First-principles data

Q: What does DFT (r2SCAN) give for GaSiO2 [Amm2]?
A: The theoretical energy band gap is 0.00 eV.

Q: What does r2SCAN+rVV10 give for MoNbGaO₇ [P-1]?
A: The theoretical energy band gap is 2.11 eV.

Q: What does r2SCAN+U give for MgW3O8 [P2/m]?
A: The theoretical energy band gap is 0.86 eV.

Q: What does DFT (r2SCAN) give for CaSc2Ni [P21/m]?
A: The theoretical energy band gap is 0.00 eV.

Task: estimate the DFT (r2SCAN) result for Na2Zr2Sb2O [I4/mmm].
Answer: theoretical energy band gap 0.00 eV

Q: What does an optimally tuned hybrid with spin-orbit coupling give for YAP (AlYO₃)?
A: The theoretical energy band gap is 8.46 eV.

Q: What does r2SCAN+rVV10 give for AlSbSiO6 [Pna21]?
A: The theoretical energy band gap is 3.09 eV.

Q: What does r2SCAN+rVV10 give for VFe₄Se₅ [P2₁/m]?
A: The theoretical energy band gap is 0.00 eV.

Task: estimate the r2SCAN+U result for Co2GeO5 [R32].
Answer: theoretical energy band gap 2.63 eV

Task: estimate the r2SCAN+rVV10 result for BiK₃Te₃ [P2₁3].
Answer: theoretical energy band gap 1.75 eV

Q: What does DFT (r2SCAN) give for Ra₄RbB₃N₆ [Im-3m]?
A: The theoretical energy band gap is 1.85 eV.

Q: What does hybrid DFT (HSE06) give for TbRuO4 [P21/c] (remark: 4f levels left out)?
A: The theoretical energy band gap is 1.91 eV.

Task: estimate the DFT (r2SCAN) result for V₂Hf₃O₈ [P2/m].
Answer: theoretical energy band gap 0.00 eV

Task: estimate the r2SCAN+rVV10 result for Fe₂Mn₂Cd₃Li₅Rb₇Se₁₄ [C2].
Answer: theoretical energy band gap 1.44 eV

Q: What does r2SCAN+U give for Co₄Na₆O₉Cl [Cm]?
A: The theoretical energy band gap is 0.00 eV.

Task: estimate the hybrid DFT (HSE06) result for InAu₃Rb₂ [Pmma].
Answer: theoretical energy band gap 0.00 eV

Task: estimate the hybrid DFT (HSE06) result for K₂Hg₂O₄ [Cmmm].
Answer: theoretical energy band gap 1.44 eV

Task: estimate the DD-RSH-CAM with spin-orbit coupling result for SrCO₃ [P6₃/m].
Answer: theoretical energy band gap 8.79 eV

Task: estimate the GW (G₀W₀@HSE06) result for Rb2Ba2OTe2 [I4/mmm].
Answer: theoretical energy band gap 4.47 eV

When Cu3YBa2O6 (P4/mmm) is measured, the optical gap is 1.5 eV (single crystal, 300 K, approximate absorption edge, reflectance-derived optical conductivity).
Q: What does DFT (r2SCAN) give for tetragonal Cu₃YBa₂O₆?
A: The theoretical energy band gap is 0.11 eV.

Q: What does hybrid DFT (HSE06) give for ZnAg₂Cs₂As₂ [C2/m]?
A: The theoretical energy band gap is 2.45 eV.

Q: What does DFT (r2SCAN) give for MoTi₄C₃N₂ [P6₃/mmc]?
A: The theoretical energy band gap is 0.00 eV.

Task: estimate the hybrid DFT (HSE06) result for Rb6As2TeSe3S4 [Cm].
Answer: theoretical energy band gap 2.42 eV

Q: What does DFT (r2SCAN) give for RuNiW [Amm2]?
A: The theoretical energy band gap is 0.00 eV.

Task: estimate the hybrid DFT (HSE06) result for FeCsO₂ [Cc].
Answer: theoretical energy band gap 4.83 eV

Q: What does DFT (r2SCAN) give for FeAcSiH [P4/nmm]?
A: The theoretical energy band gap is 0.00 eV.

In experiments on CaF2 (Fm-3m), the band gap is 12.1 eV (bulk).
Task: estimate the an optimally tuned hybrid result for CaF₂ [Fddd].
Answer: theoretical energy band gap 11.06 eV

Q: What does evGW0 give for Si2B11P [Cm]?
A: The theoretical energy band gap is 2.96 eV.

Q: What does DFT (r2SCAN) give for PaSc3OsPt3Sb4 [R3m] (remark: without spin-orbit coupling)?
A: The theoretical energy band gap is 0.09 eV.

Task: estimate the HSEsol result for hexagonal-diamond Ge.
Answer: theoretical energy band gap 0.39 eV

Q: What does GW (G₀W₀@HSE06) give for CsRbO [R-3m]?
A: The theoretical energy band gap is 2.55 eV.

Task: estimate the hybrid DFT (HSE06) result for LiSiPS [Pca2₁].
Answer: theoretical energy band gap 3.21 eV